Computed values

Compound	Space group	Functional	Result
tetragonal ZrRu$_2$Si$_2$	I4/mmm, #139	r2SCAN meta-GGA	magnitude of C$_Q$(Ru) 62.9 MHz; highest Ru NQR frequency 18.9 MHz; electric field gradient V$_{zz}$ at Si 0.78 ×10²¹ V/m²; EFG asymmetry parameter η at the Si site 0.00
Mn3Pd4Zn	I4/mmm	r2SCAN meta-GGA	magnitude of C$_Q$(Zn) 2.20 MHz; highest Zn NQR frequency 0.660 MHz
tetragonal La$_2$ZnO$_2$	I4/mmm, #139	r2SCAN meta-GGA	magnitude of C$_Q$(Zn) 33.3 MHz; highest Zn NQR frequency 9.99 MHz; electric field gradient V$_{zz}$ at O 0.58 ×10²¹ V/m²; EFG asymmetry parameter η at the O site 0.00; magnitude of C$_Q$(O) 0.362 MHz; highest O NQR frequency 0.109 MHz
cubic Mg$_4$Rh$_7$Sb$_6$	Im$\bar{3}$m, #229	r2SCAN meta-GGA	magnitude of C$_Q$(Sb) 27.6 MHz; highest Sb NQR frequency 8.27 MHz
orthorhombic Ag$_2$MgInF$_7$	Imma, #74	r2SCAN meta-GGA	magnitude of C$_Q$(In) 100 MHz; highest In NQR frequency 16.4 MHz
LiGd2OsO6	P21/c	r2SCAN meta-GGA	magnitude of C$_Q$(Gd) 444 MHz; highest Gd NQR frequency 227 MHz
tetragonal LiCaPaF$_8$	I$\bar{4}$, #82	r2SCAN meta-GGA	magnitude of C$_Q$(Ca) 0.655 MHz; highest Ca NQR frequency 0.140 MHz; electric field gradient V$_{zz}$ at Pa -49.5 ×10²¹ V/m²; EFG asymmetry parameter η at the Pa site 0.00
LaMn2Ge2	I4/mmm	r2SCAN meta-GGA	magnitude of C$_Q$(Mn) 2.04 MHz; highest Mn NQR frequency 0.589 MHz; electric field gradient V$_{zz}$ at Ge 11.5 ×10²¹ V/m²; EFG asymmetry parameter η at the Ge site 0.00; magnitude of C$_Q$(Ge) 54.5 MHz; highest Ge NQR frequency 9.09 MHz
tetragonal La$_2$CoZnC	P4/mmm, #123	r2SCAN meta-GGA	magnitude of C$_Q$(Co) 111 MHz; highest Co NQR frequency 23.7 MHz; electric field gradient V$_{zz}$ at Zn -0.74 ×10²¹ V/m²; EFG asymmetry parameter η at the Zn site 0.15; magnitude of C$_Q$(Zn) 2.17 MHz; highest Zn NQR frequency 0.649 MHz
tetragonal Pd$_4$Pt$_4$Bi	I4/mmm, #139	r2SCAN meta-GGA	magnitude of C$_Q$(Bi) 17.0 MHz; highest Bi NQR frequency 2.83 MHz
orthorhombic NaEuAsS$_4$	Ama2, #40	r2SCAN meta-GGA	magnitude of C$_Q$(Eu) 253 MHz; highest Eu NQR frequency 75.4 MHz; electric field gradient V$_{zz}$ at As 1.99 ×10²¹ V/m²; EFG asymmetry parameter η at the As site 0.02; magnitude of C$_Q$(As) 14.9 MHz; highest As NQR frequency 7.47 MHz
rhombohedral Sr$_2$Pd$_6$AlAs	R$\bar{3}$m, #166	r2SCAN meta-GGA	magnitude of C$_Q$(Al) 20.3 MHz; highest Al NQR frequency 6.09 MHz; electric field gradient V$_{zz}$ at As 5.43 ×10²¹ V/m²; EFG asymmetry parameter η at the As site 0.00; magnitude of C$_Q$(As) 40.9 MHz; highest As NQR frequency 20.4 MHz
monoclinic Rb$_2$NaPuCl$_6$	P2$_1$/c, #14	r2SCAN+U	magnitude of C$_Q$(Na) 0.369 MHz; highest Na NQR frequency 0.189 MHz
orthorhombic LiBa$_3$Ru$_2$O$_9$	Cmcm, #63	r2SCAN meta-GGA	magnitude of C$_Q$(Ru) 70.4 MHz; highest Ru NQR frequency 20.7 MHz
orthorhombic BaDy$_2$NiO$_5$	Immm, #71	r2SCAN+U	magnitude of C$_Q$(Ni) 52.0 MHz; highest Ni NQR frequency 26.0 MHz
trigonal ordered LaNi$_2$In$_{0.5}$Ga$_{0.5}$	P$\bar{3}$m1, #164	r2SCAN meta-GGA	magnitude of C$_Q$(In) 374 MHz; highest In NQR frequency 62.3 MHz; electric field gradient V$_{zz}$ at Ga 11.2 ×10²¹ V/m²; EFG asymmetry parameter η at the Ga site 0.00; magnitude of C$_Q$(Ga) 46.3 MHz; highest Ga NQR frequency 23.2 MHz
monoclinic KMoBr$_6$	C2/c, #15	r2SCAN+U+rVV10	magnitude of C$_Q$(Mo) 4.25 MHz; highest Mo NQR frequency 1.13 MHz
tetragonal Sr$_2$ZnRhO$_6$	I4/m, #87	r2SCAN meta-GGA	magnitude of C$_Q$(Zn) 4.08 MHz; highest Zn NQR frequency 1.22 MHz; electric field gradient V$_{zz}$ at Rh 1.49 ×10²¹ V/m²; EFG asymmetry parameter η at the Rh site 0.00
orthorhombic Li$_2$MnS$_2$	Ibam, #72	r2SCAN meta-GGA	magnitude of C$_Q$(Mn) 32.8 MHz; highest Mn NQR frequency 9.80 MHz; electric field gradient V$_{zz}$ at S -3.11 ×10²¹ V/m²; EFG asymmetry parameter η at the S site 0.34; magnitude of C$_Q$(S) 5.22 MHz; highest S NQR frequency 2.66 MHz
RbK2OBr	P4/mmm	r2SCAN+rVV10	magnitude of C$_Q$(K) 14.6 MHz; highest K NQR frequency 7.32 MHz; electric field gradient V$_{zz}$ at O -0.65 ×10²¹ V/m²; EFG asymmetry parameter η at the O site 0.00; magnitude of C$_Q$(O) 0.401 MHz; highest O NQR frequency 0.120 MHz
CuAu4ZnAl2	R-3m	r2SCAN meta-GGA	magnitude of C$_Q$(Zn) 0.183 MHz; highest Zn NQR frequency 0.055 MHz; electric field gradient V$_{zz}$ at Al 0.14 ×10²¹ V/m²; EFG asymmetry parameter η at the Al site 0.00; magnitude of C$_Q$(Al) 0.490 MHz; highest Al NQR frequency 0.147 MHz
tetragonal Ca$_2$Pt$_3$ZnSi$_4$	P$\bar{4}$m2, #115	r2SCAN meta-GGA	magnitude of C$_Q$(Zn) 4.46 MHz; highest Zn NQR frequency 1.34 MHz
monoclinic C$_6$H$_7$ClCoN$_2$O$_3$	P2$_1$/c, #14	r2SCAN+rVV10	magnitude of C$_Q$(Cl) 14.9 MHz; highest Cl NQR frequency 7.45 MHz
orthorhombic SrGa$_4$Al$_2$	Immm, #71	r2SCAN meta-GGA	magnitude of C$_Q$(Al) 11.0 MHz; highest Al NQR frequency 3.09 MHz
hexagonal Zr$_4$BiSbAs$_2$	P$\bar{6}$m2, #187	r2SCAN meta-GGA	magnitude of C$_Q$(Sb) 61.1 MHz; highest Sb NQR frequency 18.3 MHz; electric field gradient V$_{zz}$ at As 1.44 ×10²¹ V/m²; EFG asymmetry parameter η at the As site 0.00; magnitude of C$_Q$(As) 10.9 MHz; highest As NQR frequency 5.43 MHz
monoclinic SrMg$_3$GeN$_4$	Cm, #8	r2SCAN meta-GGA	magnitude of C$_Q$(Ge) 43.3 MHz; highest Ge NQR frequency 7.20 MHz
La2Pt4GeAs3	P-4m2	r2SCAN meta-GGA	magnitude of C$_Q$(Ge) 36.5 MHz; highest Ge NQR frequency 6.08 MHz
BaSrZn	P4/nmm	r2SCAN+rVV10	magnitude of C$_Q$(Sr) 7.30 MHz; highest Sr NQR frequency 1.22 MHz; electric field gradient V$_{zz}$ at Zn 0.61 ×10²¹ V/m²; EFG asymmetry parameter η at the Zn site 0.00; magnitude of C$_Q$(Zn) 1.80 MHz; highest Zn NQR frequency 0.540 MHz
VMnGa2	P4/mmm	r2SCAN meta-GGA	magnitude of C$_Q$(Mn) 20.4 MHz; highest Mn NQR frequency 6.12 MHz; electric field gradient V$_{zz}$ at Ga -6.17 ×10²¹ V/m²; EFG asymmetry parameter η at the Ga site 0.65; magnitude of C$_Q$(Ga) 25.5 MHz; highest Ga NQR frequency 13.6 MHz
orthorhombic CaCuO$_2$	Cmcm, #63	r2SCAN+U	magnitude of C$_Q$(Cu) 14.0 MHz; highest Cu NQR frequency 7.43 MHz
CaCuScTeS2	Cmcm	r2SCAN meta-GGA	magnitude of C$_Q$(Cu) 15.8 MHz; highest Cu NQR frequency 8.05 MHz; electric field gradient V$_{zz}$ at Sc 1.97 ×10²¹ V/m²; EFG asymmetry parameter η at the Sc site 0.45; magnitude of C$_Q$(Sc) 10.5 MHz; highest Sc NQR frequency 2.20 MHz
tetragonal MnCoAl$_2$	P4/mmm, #123	r2SCAN meta-GGA	magnitude of C$_Q$(Co) 35.5 MHz; highest Co NQR frequency 7.60 MHz; electric field gradient V$_{zz}$ at Al 0.46 ×10²¹ V/m²; EFG asymmetry parameter η at the Al site 0.58; magnitude of C$_Q$(Al) 1.62 MHz; highest Al NQR frequency 0.459 MHz